DFT results

triclinic Ca2CoRuO6 in P-1, No. 2 / r²SCAN+U / effective hole mass 14° away from the [110] direction: 3.5 mₑ / effective hole mass 12° away from the [011] direction: 4.3 mₑ / effective hole mass 10° away from the [1−11] direction: 10 mₑ
tetragonal Ti2TaO6 in P42nm, No. 102 / r²SCAN+U / basal-plane hole effective mass: 15 mₑ / hole eff. mass (c direction): 2.6 mₑ